First-principles data

formula & case & theory & remark & Si-H bond length (charge state +1) [Å] & harmonic Si-H stretch wavenumber (charge state +1) [cm-1] & anharmonic Si-H stretch wavenumber (charge state +1) [cm-1] & harmonic Si-D stretch wavenumber (charge state +1) [cm-1] & anharmonic Si-D stretch wavenumber (charge state +1) [cm-1] \\
\hline
an O vacancy with added H near the interface of SiO2 on the polar faces of 4H-SiC & 3.1 Å into the amorphous SiO2 from interface 1, the Si face, (0001), of 4H-SiC against SiO2 & r2SCAN & one site in one model; this method missed its lab check & 1.460 & 2353 & 2293 & 1693 & 1662 \\